Task: estimate the r2SCAN result for MgH4O2Br2 (space group C2/m).
Answer: formation enthalpy -1.36 eV atom⁻¹

Q: What does r2SCAN give for InAl2PAs2 (space group Immm)?
A: The formation enthalpy is -0.22 eV atom⁻¹.

Task: estimate the PBEsol result for RbIrTe2 (space group P-3m1).
Answer: formation enthalpy -0.51 eV atom⁻¹

Task: estimate the r2SCAN+D3(BJ)-ATM result for TeSe3O (space group P1).
Answer: formation enthalpy -0.22 eV atom⁻¹

Task: estimate the LDA result for Cd2SnSiSb4 (space group I-4) (remark: doubtful: it includes the strain energy of another functional's geometry).
Answer: formation enthalpy 0.06 eV atom⁻¹

Q: What does PBEsol give for Pb2SSe (space group C2/m)?
A: The formation enthalpy is -0.55 eV atom⁻¹.

Q: What does PET-MAD-S 1.6 (machine-learned potential) give for Rb3LuBrCl5 (space group P1)?
A: The formation enthalpy is -2.40 eV atom⁻¹.

Task: estimate the PBEsol result for Cs4ZnSb2 (space group R-3m).
Answer: formation enthalpy -0.44 eV atom⁻¹